tetragonal CaIr2Sn2(110) slab [P4/nmm, No. 129], 6.5 Å film / HISS+SOC / computed VBM–CBM gap: 0.00 eV
Ta2NbCo2Mo4 [C2/m] / MACE-MPA-0 (machine-learned potential) / enthalpy of formation: -0.02 eV atom⁻¹
NiAs-type BaO(10-10) slab [P63/mmc, No. 194], 6.5 Å film / mBEEF / electron affinity: 0.91 eV; vs experimental value: BaO (Fm-3m): electron affinity 1 eV (single crystal, approximate value, optical)
AlGa5Si6P6 [Cm] / PET-OMat-S (machine-learned potential) / V/N: 20.7 Å3/atom
LaCoSi3 [I4mm], (100) surface, 6.2 Å film / WC (remark: doubtful: it includes the strain energy of another functional's geometry) / surface formation energy: 1.49 J m⁻²
orthorhombic Sr2Au3Ga [Pmm2, No. 25], point defect Si_Ga, 1 in 4 / r2SCAN+SOC / mean density of states in a window of roughly ±0.4 eV centred on EF: 0.473 states/eV per atom
SrPd2Si2 [I4/mmm], (100) surface, 6.4 Å film / HSEsol (remark: doubtful: it includes the strain energy of another functional's geometry) / surface formation energy: 1.12 J m⁻²
trigonal Y3Sb2Te(11-20) slab [P-3m1, No. 164], 8.6 Å film / r²SCAN / computed VBM–CBM gap: 0.00 eV
Ca2MnWN4 [Pmn21], neutral N vacancy (site 2 of 3), 32-atom cell / r2SCAN50 (remark: doubtful) / computed max. energy gap near EF: 2.671 eV
trigonal NbW2SnS8 [P3m1, No. 156], point defect Cr_W (site 2 of 2), 1 in 6 / rVV10 (remark: doubtful: the cells may be in different spin or electronic states, so their differences needn't come from the stated change) / mean density of states in a window of roughly ±0.4 eV centred on EF: 0.263 states/eV per atom / total spin moment ms of the cell: 0.901 Bohr magnetons
trigonal Ba5Ta4O15 [P-3m1, No. 164], point defect H_O (site 3 of 3), 1 in 15 / optB88-vdW (remark: doubtful) / total spin moment ms of the cell: 0.260 Bohr magnetons / largest atomic spin magnetic moment: 0.107 Bohr magnetons
trigonal YTlGeBr6 [P312, No. 149], point defect Br_i^{0}, 27-atom cell, from the pure elements / r²SCAN / E_f: 0.23 eV